Calculated properties

## isolated Cu adatom on Al(111) with 25% Mn in the top layer
PBEsol results
remark: the adatom is metastable, as it's lower once it enters or rearranges the surface; the adatom is partly embedded, or the surface buckles under it; the added element's arrangement is assumed
distance to the nearest Mn atom (at its lowest site): 2.38 Å
height above the clean surface's outermost atom (at its lowest site): 0.53 Å
Bader charge (at its lowest site): -1.54 e
magnitude of its Hirshfeld spin moment (at its lowest site): 0.02 μB